Calculated properties

| crystal | case | functional | remark | result |
|---|---|---|---|---|
| O vacancy with added 2 H near the interface of nitrided SiO2 on the polar faces of 4H-SiC | 0.9 Å into the amorphous SiO2 from interface 1, the Si face, (0001), of 4H-SiC against nitrided SiO2 | HSE | one site in one model | net spin moment (charge state +2) 0.00 μB |
| near-interface oxygen vacancy in a-SiO₂/a-InGaZnO₄, structural model 2 | distance to interface 2 = 2.1 Å, in a-InGaZnO₄, nearest neighbors 1 × Ga, 2 × In, 1 × Zn | HSE | one site in one model; a charge may be bound only by the small cell | net spin moment (charge state +1) 1 μB; shortest distance across the vacancy, Ga-In (charge state +1) 3.17 Å; largest Hirshfeld spin of one atom, on In (charge state +1) 0.12 μB |
| a regular Si-Si bond with added 2 H near the interface of SiO2 on Si(001) | 0.2 Å into the amorphous SiO2 from interface 2 | HSE | one site in one model; the passivant doesn't stay bonded at the defect | net spin moment (charge state +2) 0.00 μB |